First-principles data

## encounter complex for gas-phase conversion of Mo(CH3)F5 and Al(CH3)3 into Mo(CH3)2F4 and Al(CH3)2F by ligand exchange, multiplicity: singlet
ωB97X-D3(BJ) results
Al-F distance (bond that the reaction forms): 2.00 Å
Al-F Mayer bond order (bond that the reaction forms): 0.27

## intermediate in the gas-phase exchange of ligands between Rh(CH3)3F3 and Al(CH3)3 to give Rh(CH3)4F2 and Al(CH3)2F, doublet, whose only reacting bonds are the old Al-C and the new Al-F, off the path
ωB97X-D3(BJ) results
Al-F distance (bond that the reaction forms): 1.69 Å
Al-F Mayer bond order (bond that the reaction forms): 0.92